First-principles data

Task: estimate the r2SCAN result for a neutral vacancy on the Ti sublattice (V_Ti) (site 1 of 4) in zirconium niobium titanium silicide ZrNbTi6Si8 (space group No. 10) (32 atoms per supercell).
Answer: density of states within about 0.4 eV of the Fermi level 0.587 states/eV per atom

Task: estimate the LDA result for In3Bi3Se3S5 (space group No. 1).
Answer: density of states within about 0.4 eV of the Fermi level 0.235 states/eV per atom

Task: estimate the optB88-vdW result for a substitutional Pt impurity at the Ir site (Pt_Ir) in Ta-Nb-Ir compound Ta2NbIr (space group No. 131) (site fraction 1/8).
Answer: density of states within about 0.4 eV of the Fermi level 0.692 states/eV per atom

Q: What does r²SCAN+SOC give for a substitutional Pb impurity at the Ag site (Pb_Ag) (14-fold site) in Sr-Ag-Sn compound SrAg6Sn2 (space group No. 123) (site fraction 1/24)?
A: The density of states within about 0.4 eV of the Fermi level is 0.283 states/eV per atom.

Q: What does r2SCAN give for D022 niobium trialuminide?
A: The density of states within about 0.4 eV of the Fermi level is 0.153 states/eV per atom.

Task: estimate the PBEsol result for neutral Nb on the Zr site (Nb_Zr) in zirconium titanium niobium nitride ZrTiNbN3 (space group No. 15) (36 atoms per supercell).
Answer: density of states within about 0.4 eV of the Fermi level 0.407 states/eV per atom

Q: What does r²SCAN+D3(BJ) give for a substitutional N impurity at the C site (N_C) (site 2 of 2) in Ti4C3S (space group No. 194) (5.56% N-doped)?
A: The density of states within about 0.4 eV of the Fermi level is 0.302 states/eV per atom.

Task: estimate the r2SCAN result for a neutral Sr-on-Ca antisite in Sr2CaCu2 (space group P4/mbm) (30-atom cell).
Answer: density of states within about 0.4 eV of the Fermi level 0.626 states/eV per atom

Task: estimate the r²SCAN+SOC result for a substitutional Pt impurity at the Cu site (Pt_Cu) in L10 AuCu (site fraction 1/16).
Answer: density of states within about 0.4 eV of the Fermi level 0.292 states/eV per atom

Q: What does r2SCAN give for nickel cobaltite (space group No. 141)?
A: The density of states within about 0.4 eV of the Fermi level is 0.419 states/eV per atom, the spin polarisation near the Fermi level is -99.47 % and the largest spin moment on one atom is 1.542 μB.

Task: estimate the PBEsol result for NbO2 (space group Pnma).
Answer: density of states within about 0.4 eV of the Fermi level 0.498 states/eV per atom

Task: estimate the HSEsol result for a substitutional Ru impurity at the Cu site (Ru_Cu) (site 2 of 3) in Cu2C3S3 (space group No. 2) (25% Ru-doped).
Answer: density of states within about 0.4 eV of the Fermi level 0.193 states/eV per atom

Q: What does r2SCAN give for a neutral vacancy on the Sr sublattice (V_Sr) in SrRhGe2Si (space group No. 107) (45 atoms per supercell)?
A: The density of states within about 0.4 eV of the Fermi level is 0.385 states/eV per atom.

Q: What does PBEsol give for TiCrN (space group P4/nmm)?
A: The density of states within about 0.4 eV of the Fermi level is 0.552 states/eV per atom.

Q: What does SCAN give for a neutral vacancy on the Th sublattice (V_Th) in cubic Laves phase ThOs2 (24 atoms per supercell)?
A: The density of states within about 0.4 eV of the Fermi level is 0.933 states/eV per atom.

Q: What does AM05 give for a substitutional Ge impurity at the C site (Ge_C) in diniobium carbide (space group No. 62) (site fraction 1/8)?
A: The density of states within about 0.4 eV of the Fermi level is 0.543 states/eV per atom.